gas-phase dissociative ionization e⁻ + Hf(SiCl3)(NMe2)3 → Hf(SiCl3)(NMe2)2 + NMe2⁺ (rearranged) + 2 e⁻ by r²SCAN-D4//ωB97X-D3(BJ) (remark: not checked against measurements) => thermochemical threshold at 0 K 10.24 eV
amorphous 3:2:1 indium-gallium-zinc oxide, O atom (bonded to 2 Ga and 1 Zn; to 1 In, 2 Ga and 1 Zn without the defect; 3.04 Å from the defect) at interstitial H (charge -1; as a hydroxyl; nearest metals Ga at 2.4 Å, In at 2.8 Å, In at 3.0 Å, In at 3.2 Å and Ga at 3.2 Å) by r2SCAN (remark: not checked against measurements; a learned potential made the glass; it may ionize in a larger cell; metals trap two of the electrons, and in HSE06 such forms are almost never as stable as charge +1; includes a lasting rearrangement of the glass; without the cell's charged background, about 0.2 eV higher per unit of positive charge; with the core hole its sign may differ) => initial-state O 1s binding energy relative to the average for oxygen in the defect-free film 0.33 eV, initial-state ΔBE(O 1s) vs. the same atom without the defect -0.10 eV
uncovered (110) surface of GeO$_2$ with the rutile structure, ordered monolayer of the phosphonic acid C10H6F17O3P (R-PO(OH)2 → RPO3H* + H*, R = 1H,1H,2H,2H-perfluorodecyl, H* on a surface anion), areal density 2.24 nm⁻², 2-molecule supercell by r²SCAN+rVV10 on rev-vdW-DF2 geometries (remark: this kind of calculation missed its lab check; sensitive to the slab's thickness; such changes were mostly too negative; protons moved, so the layer isn't quite the equation's product) => Φ$_{coated}$ − Φ$_{uncoated}$ (step in E$_{vac}$ at zero band bending) -0.89 eV
Si-Si bond cleavage by aqueous HF$_2$⁻ in the Si(OSiH$_3$)(SiH$_3$)$_2$-SiH$_3$ cluster model of silicon beneath its native oxide, 3 additional explicit water molecules, 1 M etchant, associative pathway, not the lowest path found by r²SCAN-D4/SMD//B3LYP-D4 (remark: this method missed its lab check) => Gibbs free energy of activation ΔG‡ at 25 °C for the greatest climb from the reactants or any previously reached minimum 77.9 kJ/mol
amorphous InZnO_x (In/Zn = 1/3), Zn atom (bonded to 4 O; 2.70 Å from the defect) at interstitial H (charge -1; as a hydroxyl; nearest metals Zn at 2.3 Å, Zn at 2.5 Å, Zn at 2.7 Å, In at 2.7 Å and In at 2.7 Å) by r2SCAN (remark: such values missed their lab check; a learned potential made the glass; it may ionize in a larger cell; metals trap two of the electrons, and in HSE06 such forms are almost never as stable as charge +1) => electric quadrupole interaction constant C_Q(⁶⁷Zn) 23.6 MHz, asymmetry parameter of the nuclear quadrupole interaction 0.71
ZB indium(III) phosphide, Be at the In position neighboring antisite P on the In sublattice, charge -1, atom: P with 4 P at 2.29 to 2.85 Å, part of the defect by r²SCAN ΔSCF (remark: such values missed their lab check, which had only other elements; one k-point can split like atoms by about 0.3 eV) => P 2p binding energy shift with respect to the pristine bulk 1.35 eV, initial-state P 2p binding-energy shift with respect to the pristine crystal 1.15 eV, ΔE$_B$(P 2p) due to final-state effects (vs. the pristine host) 0.20 eV
α-cristobalite SiO2(101) with 4.9 single silanols per nm², band of the Si-O stretch of OH bonded to Si (mixed with the motion of the slab's own bonds; 3 modes per cell) at the reacting site after the step O-H* + HfBr4 → O-HfBr3* + HBr, 1.6 nm² cell by r²SCAN+rVV10 (remark: such values missed their lab check in r2SCAN+rVV10; the product may have lower forms) => harmonic vibrational frequency of the band's lowest mode 930 1/cm, maximum harmonic wavenumber among the band's modes 988 1/cm, harmonic wavenumber ν̃ probed by a surface-normal electric field 946 1/cm, harmonic wavenumber for an electric field parallel to the surface 977 1/cm
anatase (titania), Mn at the Ti position, charge 0, spin 3/2, about D2d symmetry, nucleus: Mn with 6 O at 1.89 to 1.90 Å, part of the defect and with the most spin by HSE06 => Voronoi atomic spin population ρ 2.917 electrons, PAW-sphere s spin population of the atom 0.015 electrons, l = 1 component of the spin population in the atom's PAW sphere 0.031 electrons, N$_d$↑ − N$_d$↓ in the atom's PAW sphere 2.880 electrons
CH$_3$CH$_2$I* dissociation to CH$_3$CHI* + H* on Cl/Ir(111) with 7.8 Cl atoms/nm², simulation cell of 1.03 nm² in the surface plane by optB88-vdW//rev-vdW-DF2 (remark: the same calculation in rev-vdW-DF2 missed its lab check on clean surfaces' barriers; the barrier may be too high, as the path starts above the reactants' lowest state; the layer rearranges into a higher form than its reference, and a lower one may exist; the search may have missed a lower arrangement of the layer) => forward barrier E$_a$,fwd, referenced to the adsorbed reactant 1.65 eV, reverse E$_a$ relative to isolated adsorbed products 0.88 eV, TS energy vs. gas-phase reactant 1.11 eV, transition-state destabilisation relative to the clean surface, both energies referenced to the gas (positive = less stable) 1.42 eV
α-aluminum oxide in #167, Zn at the Al position neighboring an interstitial H atom, spin-polarized, total moment 0 μB at charge state 0 and 1 μB at charge state -1, not the lowest-energy structure but a metastable one at charge state -1 by HSE06 (remark: one charge is never the lowest (negative U); other motions may carry the capture; one vibration describes it poorly; from an extrapolated curve; such barriers missed their lab check, and real ones can be far lower) => hole capture barrier from Marcus theory (initial charge state -1) 0.37 eV
beta-gallium(III) oxide, Fe at the Ga position neighboring Mg at the Ga position, charge 0, spin 2, on the Ga site with 6 O at a mean 2.00 Å and the Ga site with 6 O at a mean 2.00 Å, about C1 symmetry, nucleus: Ga with 4 O at 1.82 to 1.88 Å, 3.33 Å from the atom with the most spin by HSE06 => ⁶⁹Ga quadrupole coupling constant 18.4 MHz, nuclear quadrupole coupling asymmetry η 0.55, Voronoi atomic spin population ρ 0.006 electrons, PAW-sphere s spin population of the atom 0.002 electrons, l = 1 component of the spin population in the atom's PAW sphere 0.004 electrons, N$_d$↑ − N$_d$↓ in the atom's PAW sphere 0.001 electrons
2H-tungsten disulphide in #194, interstitial H atom, spin-polarized, total moment 0 μB at charge state +1 and 1 μB at charge state 0, not the lowest-energy structure but a metastable one at charge state +1 by HSE06 => offset ΔQ of the potential energy curve minima for charge states +1 and 0 2.36 amu^½ Å, largest single-atom relaxation between charge states +1 and 0 1.15 angstrom